When In3GaP3Bi (Cm) is calculated with r²SCAN+D3(BJ)-ATM+SOC, the volume per atom is 27 Å³ per atom.
When Mg2CdZnTe2Se2 (Pmm2) is calculated with DFT-LDA, the energy relative to the composition-weighted average of Mg2CdZnTe4 and Mg2CdZnSe4 in their Pmm2 forms is 18.08 meV atom⁻¹.
Experiment gives Ga0.5In0.5P (alloy, F-43m) a band gap of 1.92 eV (298 K, totally disordered alloy, near 1:1 Ga:In). We ran DFT-LDA on InGaP2 (C2/m) and found that its calculated bandgap is 0.0 eV.
When Au2CuSbSe4 (I-42m) is calculated with PET-MAD-S 1.6 (machine-learned potential), the volume per atom is 25 Å³ per atom.